Simulation summary

GePt2Si (space group Pmn21), (100) surface, 7.2 Å thick by DFT (PBE) => theoretical electronic band gap 0.00 eV